CuTiGe (010) [Pnma, no. 62], 5.7 Å slab / r2SCAN / mean distance to the closest neighbouring atom 2.468 angstrom / slab thickness between the outermost nuclei 4.323 angstrom / closest atom–atom distance 2.376 angstrom
Nb4Ru5Zn [P4/mmm, no. 123] / BEEF-vdW / density of states within about 0.4 eV of the Fermi energy 1.035 states/eV per atom
CaCuPtO4 [Imma, no. 74], Ag-for-Cu substitution (AgCu), sublattice concentration 1/4 / WC (remark: doubtful: the moment doesn't fit the electron count, so bands are partly filled on this k-mesh) / total spin moment m_s of the cell 2.995 μ_B / largest atomic spin magnetic moment 0.517 μ_B
BaSrH2Br4 [Pm, no. 6] / PET-OMAD-S+D3(BJ) (machine-learned potential) / formation enthalpy -1.85 eV/atom
ZrPtCuAl [F-43m], neutral Cu vacancy, 32-atom cell / r2SCAN / density of states within about 0.4 eV of the Fermi energy 0.413 states/eV per atom
La3FeO6 [Cmc2_1, no. 36], N-for-O substitution (NO) (site 3 of 4), x_N = 8.33% / LDA / computed width of the largest electronic gap close to E_F 0.507 eV / computed E_LUMO − E_HOMO 0.258 eV
half-Heusler TiIrAs (110), 4.2 Å slab / r2SCAN+SOC / valence band maximum below the vacuum level 4.02 eV
Tl2ZnSnSe4 [I-42m, no. 121] / HSE06 / computed energy gap 1.12 eV
ScSi2NbO8 [I-4], neutral Nb vacancy, 48-atom cell, from the pure elements / AM05 (remark: doubtful: it includes the strain energy of another functional's geometry) / formation energy 16.60 eV
Li2SeI6 [R-3], sheet, 2 layers / rVV10 / electron affinity χ 4.94 eV
FeCo2B, slab cut parallel to the (010) plane, ca. 10 Å thick, outermost cobalt exchanged for nickel / r2SCAN / magnetization M 1.19 μ_B/atom
CrNiN2 (110) [I-42d, no. 122], 4.5 Å slab / PBEsol / mean distance to the closest neighbouring atom 1.760 angstrom / slab thickness between the outermost nuclei 3.232 angstrom / closest atom–atom distance 1.663 angstrom
CoCu2 [P-6m2] / EAM (force field) (remark: without LO-TO splitting) / ω_max(Γ) 285 cm⁻¹
ScAgZn4 [P63mc] / HSE06 / formation enthalpy -0.20 eV/atom
NaH2S2O4 [C2, no. 5] / DD-r2SCANH / computed width of the largest electronic gap close to E_F 7.546 eV / computed E_LUMO − E_HOMO 7.546 eV
BaAu3Bi3 [P6_3/m, no. 176] / PET-MAD-S 1.6 (machine-learned potential) (remark: without LO-TO splitting) / ω_max(Γ) 107 cm⁻¹
Ta2Re4W [C2/m, no. 12] / PET-OMAD-S (machine-learned potential) / G_Hill 108.0 GPa / modulus of elasticity (Hill average) 289.3 GPa / highest phonon frequency at q = 0 for the cell used in the calculation 201.8 cm⁻¹ / mixing energy relative to Ta2W5 and Ta2Re5 in the C2/m structure -37.89 meV per atom / Poisson's ratio (Hill) 0.339 / longitudinal wave speed c_L in a polycrystal 4.744 km/s
TeSeO4 [C222_1, no. 20] / r2SCAN (remark: doubtful) / hole effective mass (harmonic mean over directions) 2.258 m₀
In5Al3As2Sb6 [Pm, no. 6], Se-for-As substitution (SeAs) (next to 3 Al and 1 In), sublattice concentration 1/4 / PET-MAD-S 1.6 (machine-learned potential) / substitutional energy -0.18 eV
InGaAl3Sb5 [P1, no. 1], As-for-Sb substitution (AsSb) (next to 2 Al and 2 In), sublattice concentration 1/15 / PBEsol / computed width of the largest electronic gap close to E_F 0.654 eV / computed E_LUMO − E_HOMO 0.654 eV
CaRuCoSi2 [I-4m2], neutral Ca vacancy, 25-atom cell, from the pure elements / r2SCAN / formation energy 3.78 eV
GaAlSb2 [Pmn21], (100) surface, 4.3 Å film / MS1 / computed direct gap E_g,dir 1.612 eV
Fe2CoB2 [P4/mbm, no. 127] / PBEsol / formation enthalpy -0.34 eV/atom
TiRuRhZn, slab cut parallel to the (110) plane, ca. 8 Å thick, outermost rhodium exchanged for iridium / optB86b-vdW / electron work function 4.85 eV
Pt3Sb2 (110) [Ibam, no. 72], 11.1 Å slab / r2SCAN / surface formation energy 1.38 J m-2
VMnFeGa [F-43m, no. 216] / PET-OMat-S (machine-learned potential) / formation enthalpy -0.25 eV/atom
Hf2Pd2Cu2InGa [P-4m2], neutral Hf vacancy (14-fold site), 32-atom cell, from the pure elements / PBEsol / formation energy 1.72 eV
CoSe [R3m, no. 160], Bi-for-Se substitution (BiSe), sublattice concentration 1/15 / LDA (remark: doubtful: it includes the strain energy of another functional's geometry) / substitutional energy 1.57 eV
scrutinyite (PbO2), Gd-for-Pb substitution (GdPb), sublattice concentration 1/8 / HSE06 / computed width of the largest electronic gap close to E_F 0.396 eV / computed E_LUMO − E_HOMO 0.396 eV / total spin moment m_s of the cell 6 μ_B / largest atomic spin magnetic moment 6.899 μ_B [observed: undoped PbO2 (β, P42/mnm): optical gap = 1.7 eV]
LaBiO2Te [I4mm, no. 107] / r2SCAN+D4 / computed energy gap 1.21 eV
HCoOCl [P63mc] / optPBE-vdW / computed E_LUMO − E_HOMO 0.000 eV
Pd2TlSe3 [P-3m1, no. 164], Cd-for-Tl substitution (CdTl), sublattice concentration 1/6 / r2SCAN / computed E_LUMO − E_HOMO 0.000 eV